Computed values

r²SCAN run on weberite-type Ag2Te2O7 (100) surface finished: ionization potential (IP) = 5.2 eV
r²SCAN run on gamma-Mg2GeO4 (210) surface finished: surface energy γ = 1.9 J/m²
r²SCAN run on Y3Pt4Al7 (40-1) surface (C2/m) finished: surface energy γ = 1.6 J/m²
r²SCAN run on ScIn(PO4)2 (I-4m2) finished: crystal density = 4.50 g/cm^3, energy relative to competing phases = 17 meV atom⁻¹, cohesive energy (E_coh) = 5.68 eV/atom